## Sr2Cr(BO3)2 in #12
r2SCAN+rVV10 results
formation enthalpy: -2.8 eV per atom